Simulation summary

When rhombohedral Li₂CaMgF₆ in R3 is calculated with SevenNet-l3i5 (machine-learned potential), the C44 is 32.89 GPa, the Poisson's ratio (Voigt–Reuss–Hill average) is 0.248, the aggregate compressional wave velocity V_P is 5.805 km/s, the S-wave velocity of the polycrystalline material is 3.362 km/s and the Debye temperature derived from elastic moduli is 490.1 K. When trigonal Bi₆SeTe₈ in P3m1 is calculated with r2SCAN+rVV10, the calculated minimum direct energy gap is 0.557 eV. We ran DFT (PBEsol) on trigonal Co₃Pt₄Cu₅ in P3m1 and found that its compression modulus is 218 GPa. We ran DFT (PBEsol) on monoclinic HfZrCoSi₂ in C2/m and found that its N(E) within ~0.2 eV of E_F is 0.677 states/eV per atom. When C4H8N3O4As in P1 (on the lattice of C4H8N3O4P) is calculated with TASK, the calculated minimum direct energy gap is 4.331 eV. We ran DFT (r2SCAN) on triclinic NaAuI₆ in P1̄ and found that its compression modulus is 7 GPa. When trigonal GeTiS₂Te₂ in P3̄m1 is calculated with hybrid DFT (HSE06), the N(E) within ~0.2 eV of E_F is 0.220 states/eV per atom. We ran PBEsol+DMFT on tetragonal Sr₂PtCoSi₂ in P4̄m2 ((001) biaxial strain, ε = -1.6%) and found that its maximum dynamically screened moment of a d shell in the paramagnetic state is 0.151 μ_B, its largest instantaneous d-shell magnetic moment is 1.376 μ_B and its quasiparticle mass enhancement is 1.116. When hexagonal CaGaPb in P6₃/mmc is calculated with SevenNet-l3i5 (machine-learned potential), the C44 is 13.54 GPa, the Poisson's ratio (Voigt–Reuss–Hill average) is 0.383, the aggregate compressional wave velocity V_P is 2.838 km/s, the S-wave velocity of the polycrystalline material is 1.235 km/s and the Debye temperature derived from elastic moduli is 137.8 K. When NaLiV2Se3S in C2/m is calculated with SCAN+rVV10, the calculated bandgap energy is 0.38 eV. We ran DFT (r2SCAN) on monoclinic Y₄CoNi₃Ga₈ in Cm and found that its formation energy from the elements is -0.66 eV atom⁻¹. When VNbO4 in P-421m is calculated with DFT (PBEsol), the formation energy from the elements is -2.62 eV atom⁻¹. We ran optB86b-vdW+SOC on cubic Pu₄As₃P in Pm3̄m ((001) biaxial strain, ε = +1%) and found that its net magnetization is 2.27 μ_B/atom. We ran MACE-MPA-0 (machine-learned potential) on Rh5Cu3 in Cmmm and found that its Voigt–Reuss–Hill shear modulus is 77.37 GPa, its VRH Young's modulus is 204.7 GPa, its Poisson's ratio (Voigt–Reuss–Hill average) is 0.323, its aggregate compressional wave velocity V_P is 5.225 km/s, its S-wave velocity of the polycrystalline material is 2.671 km/s and its Debye temperature derived from elastic moduli is 374.2 K. We ran hybrid DFT (HSE06) on tetragonal RhSn₂ in I4/mcm ((001) biaxial strain, ε = +2%) and found that its N(E) within ~0.2 eV of E_F is 0.240 states/eV per atom. We ran hybrid DFT (HSE06) on triclinic CaMgZn₂Se₄ in P1 and found that its formation energy from the elements is -1.20 eV atom⁻¹.